First-principles data

According to r2SCAN meta-GGA, the BeHg₃Te₄ (1 0 0) surface in I4̄2m (film thickness 6.3 Å) has a surface energy per unit area of 0.40 J/m^2.

According to PET-OMat-S (machine-learned potential), the Cs₂MnF₂Cl₄ (1 0 0) surface in I4/mmm (film thickness 6.9 Å) has a surface energy per unit area of 0.07 J/m^2.

According to PBEsol+D3(BJ), the Ga₅PAs₂Sb₂ (0 1 0) surface in Cm (film thickness 8.2 Å) (remark: doubtful: it includes the strain energy of another functional's geometry) has a surface energy per unit area of 0.92 J/m^2.

According to r2SCAN meta-GGA, the CdHgZn₃Te₅ (0 1 0) surface in Cm (film thickness 6.6 Å) has a surface energy per unit area of 0.28 J/m^2.

At the WC level, the Pt₇Ag₂ (0001) surface in P3̄1m (film thickness 20.7 Å) (remark: doubtful: it includes the strain energy of another functional's geometry) shows a surface energy per unit area of 1.54 J/m^2.

According to HISS, the (010) surface of IrSn4 in Ccce (23.0 Å film) (remark: doubtful: it includes the strain energy of another functional's geometry) has a surface energy per unit area of 0.77 J/m^2.

At the r²SCAN+rVV10 level, the CrRh₃ (112̄0) surface in P6̄m2 (film thickness 6.6 Å) (remark: doubtful: it includes the strain energy of another functional's geometry) shows a surface energy per unit area of 2.94 J/m^2.

At the DFT-LDA level, the TiMo (0 1 0) surface in Pmmn (film thickness 8.9 Å) (remark: doubtful: it includes the strain energy of another functional's geometry) shows a surface energy per unit area of 2.53 J/m^2.

According to r²SCAN+SOC, the Ta₃NbC₂N₂ (112̄0) surface in P6̄m2 (film thickness 4.5 Å) (remark: doubtful: it includes the strain energy of another functional's geometry) has a surface energy per unit area of 3.03 J/m^2.

According to DFT (PBEsol), the Hf₄AuGaN₂ (112̄0) surface in P6̄m2 (film thickness 6.4 Å) has a surface energy per unit area of 2.09 J/m^2.

At the HISS level, the La₂AsSe (1 1 0) surface in P4/mmm (film thickness 6.1 Å) (remark: doubtful: it includes the strain energy of another functional's geometry) shows a surface energy per unit area of 0.62 J/m^2.

According to mBEEF, the LaAgAl₄Ge₂ (101̄0) surface in R3̄m (film thickness 6.1 Å) (remark: doubtful: it includes the strain energy of another functional's geometry) has a surface energy per unit area of 1.10 J/m^2.

At the r2SCAN meta-GGA level, the TiTa₂Ru₅Al₂ (1 1 0) surface in P4/mmm (film thickness 8.7 Å) shows a surface energy per unit area of 2.58 J/m^2.

According to SCAN+rVV10, the KNa₂P (1 1 0) surface in Fm3̄m (film thickness 12.7 Å) (remark: doubtful: it includes the strain energy of another functional's geometry) has a surface energy per unit area of 0.54 J/m^2.

At the PET-OMAD-S (machine-learned potential) level, the (001) surface of Pt3Cu4 in C2/m (12.2 Å film) shows a surface energy per unit area of 2.14 J/m^2.

At the SG4 level, the Zr₃FeN (1 1 0) surface in Cmcm (film thickness 12.5 Å) (remark: doubtful: it includes the strain energy of another functional's geometry) shows a surface energy per unit area of 2.15 J/m^2.

At the r²SCAN+rVV10 level, the CaMg₂Cu₄ (1 0 0) surface in I4/mmm (film thickness 6.6 Å) (remark: doubtful: it includes the strain energy of another functional's geometry) shows a surface energy per unit area of 1.39 J/m^2.

At the MS0 level, the La₂Pt₂In (1 0 0) surface in P4/mbm (film thickness 3.9 Å) (remark: doubtful: it includes the strain energy of another functional's geometry) shows a surface energy per unit area of 1.05 J/m^2.

According to DFT (PBEsol), the Y₃AgZn₂ (1 1 0) surface in P4/mmm (film thickness 7.5 Å) has a surface energy per unit area of 1.18 J/m^2.

According to DFT (PBEsol), the (100) surface of SrRh2Sn2 in I4/mmm (4.4 Å film) has a surface energy per unit area of 1.11 J/m^2.

At the PET-OMAD-S (machine-learned potential) level, the ScBiO₃ (1 0 0) surface in Pnma (film thickness 8.8 Å) shows a surface energy per unit area of 0.92 J/m^2.

At the r2SCAN meta-GGA level, the Ag₇Cu (1 1 0) surface in P4/mmm (film thickness 4.0 Å) shows a surface energy per unit area of 1.07 J/m^2.

According to HSE06 hybrid DFT, the ScTiNi (101̄0) surface in P6̄2m (film thickness 9.1 Å) (remark: doubtful: it includes the strain energy of another functional's geometry) has a surface energy per unit area of 2.15 J/m^2.

At the AM05 level, the Ba₂AuCu (0 1 0) surface in Amm2 (film thickness 11.3 Å) (remark: doubtful: it includes the strain energy of another functional's geometry) shows a surface energy per unit area of 0.81 J/m^2.